DFT results

According to r2SCAN molecular dynamics, the recoil ejection of MoCl from the surface of Cl/Mo(110) at a coverage of 1.2 atoms/nm² (MoCl incl. shared ligands, outward surface-normal recoil of 9.083 eV (one trajectory), 10 Mo-Mo and 2 Cl-Mo surface bonds, Mo 1.92 Å below the top atom, 0.84 nm² cell, 0 K) has a force pulling the MoCl fragment back toward the surface at 155.69 fs of 1.26 eV/Å, a force pulling the MoCl fragment back toward the surface at 204.81 fs of 0.64 eV/Å and a force pulling the MoCl fragment back toward the surface at 276.26 fs of 0.22 eV/Å.